Computed values

formula	case	method	remark	intrinsic-atomic-orbital (IAO) charge of O (ground state) [e]
Si(001)–SiO<sub>2</sub> interface subjected to a biaxial compression of 1.5%	O atom (bonded to 2 Si at 1.63 to 1.64 Å with an angle of 141°; 0.4 Å into the Si from the interface) in a stack	HSE06	one small model of the interface	-0.88
HfO2/SiO2 on Si(001) (model 2)	O atom (bonded to 2 Si at 1.64 to 1.66 Å with an angle of 143°; 3.0 Å from the defect's centre; 1.0 Å into the amorphous SiO2 from the Si/SiO2 interface at the channel's upper face) at a Si dangling bond (backed by three Si) (charge +1; 1.1 Å into the Si from the Si/SiO2 interface at the channel's upper face) in a stack	HSE06	one small model of the interface	-0.89
o-phase HfO<sub>2</sub>(100) on an amorphous SiO<sub>2</sub> layer	O atom (bonded to 3 Hf at 2.04 to 2.12 Å; 5.7 Å into the orthorhombic HfO2 from the interface) in a stack	HSE06	one small model of the interface	-0.78
non-crystalline Al<sub>2</sub>O<sub>3</sub> layer over a non-crystalline InGaZnO<sub>4</sub> underlayer	O atom (bonded to 3 Al at 1.78 to 1.84 Å; 2.4 Å from the defect's centre; 5.3 Å into the amorphous Al2O3 from the interface) at an O vacancy (charge 0; 5.1 Å into the amorphous Al2O3 from the interface) in a stack	HSE06	one small model of the interface	-0.88
SiO2 on the polar faces of Al0.25Ga0.75N	O atom (bonded to 1 Si at 1.64 Å and 2 Ga at 1.96 to 2.25 Å; 0.7 Å into the amorphous SiO2 from the interface at the metal face (0001) of Al0.25Ga0.75N) in a stack	HSE06	one small model of the interface	-0.82
Al<sub>2</sub>O<sub>3</sub>/Ga-terminated GaAs(001)	O atom (bonded to 4 Al at 1.82 to 1.94 Å; 5.8 Å into the amorphous Al2O3 from the interface) in a stack	HSE06	one small model of the interface	-0.86
amorphous Al2O3 on amorphous InGa3Zn2O8	O atom (bonded to 2 Al at 1.70 to 1.81 Å with an angle of 156°; 4.7 Å from the defect's centre; 3.7 Å into the amorphous Al2O3 from the interface) at an O vacancy (charge 0; 5.2 Å into the amorphous Al2O3 from the interface) in a stack	HSE06	one small model of the interface	-0.94
amorphous Al<sub>2</sub>O<sub>3</sub> film on a monolayer of WSe<sub>2</sub>	O atom (bonded to 1 H at 0.97 Å and 2 Al at 1.84 to 1.96 Å; 1.3 Å into the amorphous Al2O3 from the interface) in a stack	HSE06 on HSE06+D3(BJ) geometries	one small model of the interface	-0.78
amorphous Al2O3 on amorphous InGaZn4O7	O atom (bonded to 2 Al at 1.79 to 1.83 Å and 1 Zn at 2.11 Å; 4.1 Å from the defect's centre; 0.6 Å into the amorphous Al2O3 from the interface) at an O vacancy with 2 N in place of 2 O beside it (charge +2; 1.2 Å into the amorphous Al2O3 from the interface) in a stack	HSE06	one small model of the interface; includes a wider rearrangement of the stack	-1.05
non-crystalline HfO<sub>2</sub> layer over a non-crystalline InGaZn<sub>4</sub>O<sub>7</sub> underlayer	O atom (bonded to 2 Ga at 1.87 to 1.94 Å and 2 Zn at 2.09 to 2.21 Å; 5.1 Å into the amorphous InGaZn4O7 from the interface) in a stack	HSE06	one small model of the interface	-0.97
amorphous ZrO2 on amorphous Al2O3	O atom (bonded to 1 Al at 1.84 Å and 3 Zr at 2.06 to 2.65 Å; 2.4 Å from the defect's centre; 0.6 Å into the amorphous ZrO2 from the interface) at an O vacancy (charge 0; 1.7 Å into the amorphous ZrO2 from the interface) in a stack	HSE06	one small model of the interface	-0.83
SiO<sub>2</sub> on the polar planes of SiC (4H polytype)	O atom (bonded to 1 C at 1.39 Å and 1 Si at 1.64 Å with an angle of 104°; bonded to the added C; 2.0 Å into the amorphous SiO2 from the interface at the C face (000-1) of 4H-SiC) at interstitial C (charge -1; spin moment 1 μB; 1.8 Å into the amorphous SiO2 from the interface at the C face (000-1) of 4H-SiC) in a stack	HSE06	one small model of the interface	-0.59
o-phase HfO<sub>2</sub>(100) on an amorphous Al<sub>2</sub>O<sub>3</sub> layer	O atom (bonded to 3 Hf at 2.03 to 2.16 Å; 5.8 Å into the orthorhombic HfO2 from the interface) in a stack	HSE06	one small model of the interface	-0.78
amorphous HfO<sub>2</sub> film on a monolayer of MoS<sub>2</sub>	O atom (bonded to 1 H at 0.98 Å and 2 Hf at 2.11 to 2.12 Å; bonded to the added H; 6.4 Å into the amorphous HfO2 from the interface) at interstitial H (charge +1; 5.9 Å into the amorphous HfO2 from the interface) in a stack	HSE06 on HSE06+D3(BJ) geometries	one small model of the interface	-0.76
amorphous Al<sub>2</sub>O<sub>3</sub> film on a monolayer of MoS<sub>2</sub>	O atom (bonded to 2 Al at 1.71 to 1.87 Å with an angle of 90°; 0.0 Å from the defect's centre; 1.3 Å into the amorphous Al2O3 from the interface) at an O dangling bond (backed by one Al) (charge -1; 1.3 Å into the amorphous Al2O3 from the interface) in a stack	HSE06 on HSE06+D3(BJ) geometries	one small model of the interface	-1.00
amorphous HfO2 on monolayer WS2	O atom (bonded to 3 Hf at 2.03 to 2.10 Å; 6.3 Å into the amorphous HfO2 from the interface) in a stack	HSE06 on HSE06+D3(BJ) geometries	one small model of the interface	-0.76
non-crystalline Al<sub>2</sub>O<sub>3</sub> layer over a non-crystalline SiO<sub>2</sub> underlayer	O atom (bonded to 4 Al at 1.75 to 2.28 Å; 2.1 Å from the defect's centre; 5.5 Å into the amorphous Al2O3 from the interface) at an O vacancy (charge +2; 4.4 Å into the amorphous Al2O3 from the interface) in a stack	HSE06	one small model of the interface; includes a wider rearrangement of the stack	-0.88
SiO2 on relaxed Si0.5Ge0.5(001)	O atom (bonded to 2 Si at 1.62 to 1.63 Å with an angle of 148°; 4.8 Å into the amorphous SiO2 from the interface) in a stack	HSE06	one small model of the interface; the alloy is an ordered stand-in	-0.92
amorphous SiO2 on rutile SnO2(101)	O atom (bonded to 2 Si at 1.60 to 1.61 Å with an angle of 138°; 6.4 Å into the amorphous SiO2 from the interface) in a stack	HSE06	one small model of the interface	-0.93
non-crystalline Y<sub>2</sub>O<sub>3</sub> layer over a non-crystalline SiO<sub>2</sub> underlayer	O atom (bonded to 3 Y at 2.15 to 2.18 Å; 5.2 Å into the amorphous Y2O3 from the interface) in a stack	HSE06	one small model of the interface	-0.79
Si<sub>2</sub>N<sub>2</sub>O/Si(001) interface	added O atom (bonded to 1 H at 0.97 Å and 1 Si at 1.59 Å with an angle of 122°; 3.9 Å into the amorphous Si2N2O from the interface) at a Si dangling bond (backed by two N and one O) with added OH (charge 0; 3.9 Å into the amorphous Si2N2O from the interface) in a stack	HSE06	one small model of the interface	-0.85
o-phase Hf<sub>0.5</sub>Zr<sub>0.5</sub>O<sub>2</sub>(100) on an amorphous SiO<sub>2</sub> layer	O atom (bonded to 3 Si at 1.80 to 1.86 Å; 4.7 Å from the defect's centre; 4.7 Å into the amorphous SiO2 from the interface) at an O vacancy (charge +2; 4.6 Å into the amorphous SiO2 from the interface) in a stack	HSE06	one small model of the interface; the alloy is an ordered stand-in; atoms move off their sites	-0.84
HfO2 on In-terminated InP(001)	O atom (bonded to 3 Hf at 2.04 to 2.09 Å; 5.0 Å into the amorphous HfO2 from the interface) in a stack	HSE06	one small model of the interface	-0.74
SiO<sub>2</sub>-covered Si<sub>3</sub>N<sub>4</sub> (model 2)	O atom (bonded to 2 Si at 1.68 to 1.69 Å with an angle of 116°; 2.1 Å into the amorphous Si3N4 from the interface) in a stack	HSE06	one small model of the interface	-0.91
GaN(0001)–Al<sub>2</sub>O<sub>3</sub> interface structure	O atom (bonded to 3 Al at 1.72 to 1.89 Å; 3.7 Å from the defect's centre; 2.9 Å into the amorphous Al2O3 from the interface at the Ga face (0001) of GaN) at an O vacancy (charge 0; 2.7 Å into the amorphous Al2O3 from the interface at the Ga face (0001) of GaN) in a stack	HSE06	one small model of the interface; the glass has partly ordered	-0.91
non-crystalline HfO<sub>2</sub> layer over a non-crystalline In<sub>2</sub>O<sub>3</sub> underlayer	O atom (bonded to 3 In at 2.07 to 2.34 Å and 1 Hf at 2.23 Å; 0.9 Å into the amorphous In2O3 from the interface) in a stack	HSE06	one small model of the interface	-0.82
β-phase Ga<sub>2</sub>O<sub>3</sub>(-201) with an amorphous SiO<sub>2</sub> overlayer	O atom (bonded to 3 Ga at 1.83 to 1.92 Å; 5.8 Å into the β-Ga2O3 from the interface) in a stack	HSE06	one small model of the interface	-0.76
a-Al<sub>2</sub>O<sub>3</sub> on SnO(001)	O atom (bonded to 2 Al at 1.69 to 1.74 Å with an angle of 143°; 2.0 Å into the amorphous Al2O3 from the interface) in a stack	HSE06 on HSE06+D3(BJ) geometries	one small model of the interface	-0.96
non-crystalline Al<sub>2</sub>O<sub>3</sub> layer over a non-crystalline Si<sub>3</sub>N<sub>4</sub> underlayer	O atom (bonded to 3 Al at 1.77 to 1.89 Å; 4.1 Å into the amorphous Al2O3 from the interface) in a stack	HSE06	one small model of the interface	-0.89
SiO<sub>2</sub>/relaxed Si<sub>0.75</sub>Ge<sub>0.25</sub>(001)	O atom (bonded to 2 Si at 1.60 Å with an angle of 144°; 6.0 Å into the amorphous SiO2 from the interface) in a stack	HSE06	one small model of the interface; the alloy is an ordered stand-in	-0.93
non-crystalline HfO<sub>2</sub> layer over a non-crystalline InGaZnO<sub>4</sub> underlayer	O atom (bonded to 1 Zn at 2.01 Å, 1 In at 2.06 Å and 2 Hf at 2.23 to 2.58 Å; 0.5 Å into the amorphous InGaZnO4 from the interface) in a stack	HSE06	one small model of the interface	-1.01
Al2O3 on Si(001)	O atom (bonded to 3 Al at 1.75 to 1.85 Å; 7.1 Å into the amorphous Al2O3 from the interface) in a stack	HSE06	one small model of the interface	-0.91